Calculated properties

formula	space group	theory	average volume per atom [Å^3/atom]
Au3 Nb1 S3 Se1	R3m, rhombohedral	PET-OMat-S (machine-learned potential)	27.4